PET-MAD (a learned potential) predicts that a Σ13(510) grain boundary in W with B in hole 1 and Si for its roomy atom has a per-defect segregation energy of -1.64 eV and an excess volume of 1.04 Å. PET-MAD (a learned potential) gives a Σ3 (110) twist grain boundary in Cu with a vacancy at the loose site a per-defect segregation energy of -0.0934 eV, a grain boundary energy per unit area of 1.41 J/m2 and an excess volume of 0.479 Å. LDA (Quantum ESPRESSO, on a learned potential's structure) predicts that a Σ5(310) Mo grain boundary with S at interstitial sites 1 and 3 has a per-defect segregation energy of -2.04 eV and a grain boundary energy per unit area of -2.49 J/m2. PET-MAD (a learned potential) gives a (10-11) grain boundary in Ru with its roomy atom taken out and its tight atom taken out, in a 2-fold cell a per-defect segregation energy of 0.0214 eV and an excess volume of 0.687 Å. r2SCAN gives a Σ19(331) grain boundary in Cu with S in hole 1 and S in hole 2, in a 2-fold cell a per-defect segregation energy of -0.92 eV, a grain boundary energy per unit area of -0.143 J/m2 and an excess volume of 1.23 Å. PET-MAD (a learned potential) gives a Σ5(310) grain boundary in Mo with O in hole 1 and C in hole 2 a per-defect segregation energy of -2.03 eV, a grain boundary energy per unit area of -2.50 J/m2 and an excess volume of 0.718 Å. PET-MAD (a learned potential) predicts that a Σ17(223) grain boundary in Cu with O for its roomy atom has a per-defect segregation energy of -0.568 eV, a grain boundary energy per unit area of 0.367 J/m2 and an excess volume of 0.520 Å. r2SCAN gives Cu Σ3(112) GB + C_i (site 1, 4× cell) a per-defect segregation energy of -0.713 eV, a grain boundary energy per unit area of 0.496 J/m2, an excess volume of 0.211 Å and an area-specific resistance (ASR) of 0.2965 fΩ m². PET-MAD (a learned potential) gives the C-doped Mo Σ13(510) GB (C_i at site 3 + C_Mo at the tight site) a per-defect segregation energy of -1.85 eV, a grain boundary energy per unit area of -0.654 J/m2 and an excess volume of 0.494 Å. PET-MAD (a learned potential, grain ang: 16, relaxed ang: 12) predicts that the S-doped Ru (10-13) GB (substitutional, loose + tight sites) has a per-defect segregation energy of -0.284 eV and an excess volume of 1.26 Å. PET-MAD (a learned potential) gives the Ir Σ9(221) GB with interstitial S (site 1) and substitutional Cl (small-volume site) a per-defect segregation energy of -2.04 eV and an excess volume of 2.04 Å. r²SCAN (VASP, on a learned potential's structure, mesh ang: 32) predicts that a Σ13(510) grain boundary in tungsten with boron segregated to interstitial site 1 has a per-defect segregation energy of -4.39 eV.